Th$_{2}$Ru$_{3}$Os$_{2}$B$_{4}$ [Fmmm], (133) slab / r2SCAN meta-GGA / surface energy γ: 2.16 J m⁻²
B2 ScAl [Pm-3m], (210) slab / r2SCAN meta-GGA / surface energy γ: 1.56 J m⁻²
ScTiNi$_{2}$ [Fm-3m], (110) slab, no spin / r2SCAN meta-GGA / surface energy γ: 1.44 J m⁻²
beta-barium orthotitanate, (10-3) slab / r2SCAN meta-GGA / surface energy γ: 0.71 J m⁻²
beta-MoB [Cmcm], (010) surface / r2SCAN meta-GGA / surface energy γ: 2.80 J m⁻²
ZrNbP [P6$_{3}$mc], (10-13) slab / r2SCAN meta-GGA / surface energy γ: 1.80 J m⁻²
Cu3Au-type Mg$_{3}$In, (221) slab / r2SCAN meta-GGA / surface energy γ: 0.68 J m⁻²
Ag$_{3}$Al [Pm-3m], (211) slab / r2SCAN meta-GGA / surface energy γ: 1.06 J m⁻²
β-hafnium nitride bromide [R-3m], (0001) slab / r²SCAN+D4 / surface energy γ: 0.09 J m⁻²
ScRh$_{3}$B [Pm-3m], (111) slab / r2SCAN meta-GGA / surface energy γ: 2.31 J m⁻²
Pb$_{2}$HgO$_{2}$Cl$_{2}$ [C2/m], (001) slab / r²SCAN+rVV10 / surface energy γ: 0.24 J m⁻²
NbTc$_{2}$Sb [Fm-3m], (110) slab / r²SCAN+rVV10 / surface energy γ: 2.40 J m⁻²
La$_{3}$Sb [Pm-3m], (110) slab / r2SCAN meta-GGA / surface energy γ: 0.87 J m⁻²
Sr$_{2}$TiO$_{4}$ (strontium orthotitanate) [P2$_{1}$/c], (011) slab / r2SCAN meta-GGA / surface energy γ: 0.84 J m⁻²
Mn$_{3}$SbN (manganese antimony nitride) [P-4m2], (210) slab / r2SCAN meta-GGA / surface energy γ: 0.96 J m⁻²
VMo$_{3}$ [P4/mmm], (110) slab / r2SCAN meta-GGA / surface energy γ: 3.05 J m⁻²